Compound	Symmetry	Case	Theory	Remark	Result
monoclinic Zr8Ge8Sb3AsTe4(0 0 1) slab	Pm	slab: large	RPBE	-	adsorption energy of H by RPBE -0.06 eV; adsorption energy of OH by RPBE 0.30 eV; adsorption energy of H less that of OH by RPBE -0.36 eV
orthorhombic Sr2PdAu(0 0 1) slab	Amm2	-	RPBE	-	adsorption energy of H by RPBE -0.17 eV; adsorption energy of CO by RPBE -0.79 eV; adsorption energy of H less that of CO by RPBE 0.62 eV
monoclinic Pr2Co2Al(1 1 -1) slab	C2/c	-	RPBE	-	adsorption energy of H by RPBE -0.58 eV; adsorption energy of N by RPBE -1.22 eV; adsorption energy of H less that of N by RPBE 0.64 eV
hexagonal LiRhCdSn	P63mc	-	RPBE	−0.17 eV on another face	adsorption energy of H by RPBE -0.45 eV
NiIn3	I4/mmm	(001) surface	RPBE	relaxed again to a volume 8% larger than its try's	adsorption energy of H by RPBE 0.41 eV
tetragonal WReAlSi(0 0 1) slab	P4/nmm	slab: large	RPBE	-	adsorption energy of H by RPBE -0.33 eV
LiNi16Si24Te8	P3m1	(0001) surface	RPBE	-	adsorption energy of H by RPBE 0.72 eV
hexagonal Ir2SnSb(10-10) slab	P-6m2	slab: large	RPBE	-	adsorption energy of H by RPBE -0.57 eV; adsorption energy of S by RPBE -0.61 eV; adsorption energy of H less that of S by RPBE 0.04 eV
C40 niobium disilicide	-	slab: large	RPBE	-	adsorption energy of H by RPBE -0.20 eV
orthorhombic Tm3Pd3Ga8(0 0 1) slab	Immm	-	RPBE	-	adsorption energy of H by RPBE -0.13 eV
trigonal MgRh2Sn2(0001) slab	P-3m1	-	RPBE	-	adsorption energy of H by RPBE -0.16 eV
monoclinic ZnNi2O3(O2)	C2/m	(2 0 -1) face	RPBE	relaxed again to a volume 8% larger than its try's	adsorption energy of H by RPBE -0.77 eV; adsorption energy of OOH by RPBE 4.19 eV; adsorption energy of H less that of OOH by RPBE -4.96 eV
tetragonal Ni2Cu4InSb(1 1 2) slab	P-4m2	-	RPBE	relaxed again to a c axis 29% longer than its try's	adsorption energy of H by RPBE -0.36 eV
orthorhombic NiZrTe2(0 1 0) slab	Pmna	slab: large	RPBE	-	adsorption energy of H by RPBE 0.40 eV; adsorption energy of CO by RPBE -0.01 eV; adsorption energy of H less that of CO by RPBE 0.42 eV
monoclinic FeCoAs4(1 1 0) slab	P2/m	slab: large	RPBE	-	adsorption energy of H by RPBE -0.05 eV; adsorption energy of Cl by RPBE -0.32 eV; adsorption energy of H less that of Cl by RPBE 0.26 eV
Mn2CoNi	Fm-3m	(110) surface, slab: large	RPBE	-	adsorption energy of H by RPBE -0.67 eV; adsorption energy of N by RPBE -0.95 eV; adsorption energy of H less that of N by RPBE 0.29 eV